[HSE06-D3(BJ)//r²SCAN+rVV10] amorphous SiO2 with 4.1×10¹⁴ OH/cm², reaction O-H* + BuCHCH2 → O-(BuCHCH2·H)* (BuCHCH2 = 1-hexene), 1.45 nm² cell (remark: r2SCAN+rVV10 missed its lab check on barriers; a higher saddle may lie on the way; an unconfirmed saddle; one patch of a glass that a learned potential made; the slab has a lower form): transition-state energy relative to the adsorbed state = 1.65 eV, apparent activation energy relative to the separated reactants = 0.83 eV
[HSE06-D3(BJ)//r²SCAN+rVV10] Cl-terminated Si(001)-2×1 (except at the reaction site), reaction Si3H8(g) → Si2H5* + SiH3* (dissociative adsorption) at the two atoms of one dimer (bare Si and bare Si), 2.36 nm² cell (remark: r2SCAN+rVV10 missed its lab check on barriers): barrier height ΔE‡ referenced to the adsorbed reactant state = 0.32 eV, energy of the transition state with respect to the infinitely separated reactants = -0.63 eV, energy barrier in the reverse direction = 2.35 eV, overall Ea (max. rise from any state to a later state) = 0.32 eV
[optB88-vdW//r²SCAN+rVV10] bare W(110), reaction [S]* + Mo(C6H6)2 → [S]Mo(C6H6)* + C6H6 at a full inhibitor layer of butanethiol (bound by BuSH → C4H9* + S* + ½ H2; 2.7 per nm²), 1.48 nm² cell (remark: not checked against measurements; an unconfirmed saddle): transition-state energy relative to the adsorbed state = 2.38 eV
[ωB97M-V//r²SCAN+rVV10] dimerized (100) face of Si0.5Ge0.5 (2×1 reconstruction, every dimer atom singly Cl-terminated), reaction GeH4 → GeH3* + H*, 1.22 nm² cell (remark: r2SCAN+rVV10 missed its lab check on barriers; one random arrangement of the alloy): transition-state energy relative to the adsorbed state = 2.03 eV, apparent activation energy relative to the separated reactants = 1.87 eV
[rev-vdW-DF2//r²SCAN+rVV10] β-Si3N4(0001) surface with 6.0 NH2 groups and 6.0 NH groups per nm², etch step (*N)2(*NH)HfF + HF(g) + H2O(g) → (*N)2HfF2···*NH2 + H2O(g) (HF adding across the Hf-N back bond (to *NH), with H2O as the proton's relay; Hf in place of the reacting Si atom; the site also has a dative bond to *NH), 1.50 nm² cell (remark: r2SCAN+rVV10 missed its lab check on barriers): ΔE‡ relative to the adsorbed reactants = 0.42 eV, ETS (relative to separated reactants) = -0.76 eV, Ea,rev (from adsorbed products) = 1.11 eV, largest forward energy span between any two states of the reaction profile, including desorption = 0.42 eV
[optB88-vdW//r²SCAN+rVV10] Cu2O(100) with 5.6 bridging OH per 100 Å² (model for the native oxide on copper), reaction Hf(OiPr)4 → Hf(OiPr)3* + OiPr* (with further changes of bonds; Hf(OiPr)4 = tetraisopropoxohafnium), 1.43 nm² cell (remark: r2SCAN+rVV10 missed its lab check on barriers; a lower path may exist; crowded by its periodic images; includes a rearrangement of the surface): transition-state energy relative to the adsorbed state = 0.84 eV